Simulation summary

K<sub>3</sub>NaNb<sub>4</sub>O<sub>12</sub> [Im-3m]
functional: PBEsol
remark: doubtful: the cell and its end members may not have kept one structure
mixing enthalpy with respect to Pm-3m KNbO<sub>3</sub> and Pm-3m NaNbO<sub>3</sub>: 0.760 meV per atom

KNa3Nb4O12 [Im-3m]
functional: SevenNet-l3i5+D3(BJ) (machine-learned potential)
remark: doubtful: the cell and its end members may not have kept one structure
mixing enthalpy with respect to Pm-3m KNbO<sub>3</sub> and Pm-3m NaNbO<sub>3</sub>: 0.353 meV per atom